| formula | space group | functional | remark | result |
|---|---|---|---|---|
| C3Si2Ti | P3m1, No. 156 | WC | doubtful | orientationally averaged effective hole mass (harmonic average) 0.740 m_e |
| YPd6Si (yttrium palladium silicide) | P4/mmm, No. 123 | MACE-MPA-0 (machine-learned potential) | - | formation enthalpy -0.64 eV atom⁻¹ |